Computed values

NaInGe2Cl8 (P-1) / r2SCAN+rVV10 shifted to the HSE06 gap / energy at which direct absorption first reaches 1 per micrometre 3.79 eV / calculated blueshift of the absorption onset from the bandgap 0.04 eV / energy at which direct absorption first reaches 10 per micrometre 3.92 eV / direct absorption coefficient at 589 nm 0.00 per μm / ideal solar cell efficiency for a 0.5 μm thick absorber with direct absorption only 0.3 %